Simulation summary

| Compound | Space group | Theory | Remark | ΔE$_{f}$ [eV per atom] |
|---|---|---|---|---|
| Ta3Nb4N7 | Amm2 | r2SCAN meta-GGA | - | -1.34 |
| NaMgCuF6 | P312 | r2SCAN meta-GGA | - | -2.72 |
| In2 La3 Ni4 | C2/m, #12 | r2SCAN meta-GGA | doubtful: it includes the strain energy of another functional's geometry | -0.40 |
| AuHg2InS4 | Pmn21 | PBEsol+D3(BJ) | doubtful: it includes the strain energy of another functional's geometry | -0.31 |